{"formula": "O vacancy near the SiO₂/Al₀.₂₅Ga₀.₇₅N interface, polar faces of Al₀.₂₅Ga₀.₇₅N", "case": "4.4 Å into the a-SiO₂ layer from interface 1 with the (0001) metal face of Al₀.₂₅Ga₀.₇₅N, bonded to 2 Si", "xc": "r2SCAN", "remark": "one site in one model; shallow levels aren't counted; includes a wider rearrangement of the stack", "stable charge with the Fermi level at the VBM of Al0.25Ga0.75N [e]": 2, "stable charge with the Fermi level at the CBM of Al0.25Ga0.75N [e]": 0.00}